Simulation summary

## AgSeO3 (#2)
HSE results
theoretical E_gap: 1.83 eV

## Bi(CO3)F (P-62m)
HSE results
theoretical E_gap: 4.89 eV

## wolframite-type ZnMoO4
HSE results
theoretical E_gap: 3.56 eV
lab value: band gap = 3.22 eV (wolframite)

## Ra2AmSnO6 (#225)
r²SCAN results
theoretical E_gap: 0.62 eV

## Cs2VF6 (#71)
HSE results
theoretical E_gap: 3.33 eV

## CoTi4Te8 (#12)
HSE results
theoretical E_gap: 0.00 eV

## C5H6ClN3 (#14)
HSE results
theoretical E_gap: 4.27 eV

## PuClF2 (#63)
r2SCAN+U results
theoretical E_gap: 1.30 eV

## Tl2NiInF6 (#225)
HSE results
theoretical E_gap: 0.98 eV

## BaSrTaN3 (C2/c)
r²SCAN results
theoretical E_gap: 1.64 eV

## KNdTe4 (P4/nbm)
HSE results
remark: 4f levels left out
theoretical E_gap: 0.77 eV

## CsNb4Cl11 (#51)
HSE results
theoretical E_gap: 1.31 eV

## Rb3AuO (#194)
HSE results
theoretical E_gap: 1.94 eV

## BaAtF (#129)
r2SCAN+rVV10 results
theoretical E_gap: 4.10 eV

## CuNi3Sn2S8 (#44)
HSE results
theoretical E_gap: 0.00 eV

## CuRu2(P2O7)2 (#2)
HSE results
theoretical E_gap: 0.45 eV